First-principles data

zinc-blende ZnS (space group F-43m), Ag on Zn's site next to Al on Zn's site, charge 0, atom: S with 1 Al at 2.23 Å, 2 Zn at 2.34 Å and 1 Ag at 2.51 Å, 2.2 Å from the defect by DFT (r2SCAN) -> net Bader charge on S in the ground state -1.17 e, S Bader charge variation ΔQ with respect to the perfect lattice -0.23 e